crystal	space group	system	functional	result
Mo<sub>3</sub>WNb<sub>3</sub>	R3m	+3% equibiaxial strain in (0001)	PBEsol	density of electronic states g(E) within roughly 0.2 eV on either side of the Fermi level 0.774 states/eV per atom; E<sub>strain</sub> 27.04 meV/atom; average in-plane stress (tensile positive) 8.830 GPa
WMoTe<sub>4</sub>	C2/m	uniaxial strain ε = +3.6% along [010]	rev-vdW-DF2	distance from tungsten to the furthest atom in its first coordination sphere 2.754 Å; mean strain normal to the load axis -0.778 %
PtNbS<sub>2</sub>Se<sub>2</sub>	C2/m	at the lattice parameters of TiPtS<sub>2</sub>Se<sub>2</sub>	rVV10	density of electronic states g(E) within roughly 0.2 eV on either side of the Fermi level 0.598 states/eV per atom
BiAlS3	R3c	at 1.5 GPa	optB88-vdW	mean atomic volume 21.7 Å3/atom
WGeSi2O8	C2/m	-	PBEsol	a 8.720 Å; unit-cell parameter b 5.817 Å; c-axis length 4.358 Å; calculated density 6.623 g/cc; average nearest-neighbor distance ⟨d<sub>NN</sub>⟩ 1.825 Å; β angle of the conventional unit cell 91.52 °
AlRu<sub>3</sub>W<sub>3</sub>Si<sub>2</sub>	P-62m	P = 2 GPa	PBE	DOS(E<sub>F</sub>) 0.721 states/eV per atom
Co<sub>6</sub>TaTi	P4/mmm	+4.5% (100) biaxial strain, out-of-plane dimension fixed	LDA	density of electronic states g(E) within roughly 0.2 eV on either side of the Fermi level 1.280 states/eV per atom; spin polarization ratio near the Fermi energy -65.43 %; maximum local spin moment 0.993 Bohr magnetons
Tm2HfV2Sb6	Pmmn	-	PBE	mean atomic volume 23.2 Å3/atom
Ga<sub>2</sub>InP<sub>3</sub>	Cm	uniaxial strain ε = +2.25% along [100]	HSE06@PBE	computed electronic band gap 1.87 eV
Mg2ZnO3	P-3m1	+1% uniaxial strain along [0001]	mBJ	average electron effective mass 0.40 mₑ
TiHfS<sub>4</sub>	P-4m2	-	r2SCAN	average electron effective mass 0.21 mₑ
CdMg3Se4	Amm2	-	HSE06@PBE	computed electronic band gap 2.79 eV